First-principles data

Calculations on PdHf11O24 [P1] with r2SCAN meta-GGA yield a ΔEf of -3.50 eV per atom.